| formula | symmetry | system | method | DOS near EF (about ±0.2 eV) [states/eV per atom] | spin polarization ratio near the Fermi energy [%] | largest atomic spin magnetic moment [Bohr magnetons] |
|---|---|---|---|---|---|---|
| FeSe2 | Pnnm | on the lattice of FeTe2 | MS2 | 0.470 | 34.55 | 2.084 |